{"compound": "Y₂CoNiIn₄", "space_group": "#38", "method": "r2SCAN", "ΔH_f [eV per atom]": -0.43}
{"compound": "Zr₈HfTiGa₂", "space_group": "#139", "method": "PET-OMAD-S (machine-learned potential)", "ΔH_f [eV per atom]": -0.16}
{"compound": "GePbS₄", "space_group": "#82", "method": "LDA", "remark": "doubtful: it includes the strain energy of another functional's geometry", "ΔH_f [eV per atom]": -0.21}
{"compound": "Ir₂Si", "space_group": "#225", "method": "RPA@r2SCAN", "ΔH_f [eV per atom]": -0.39}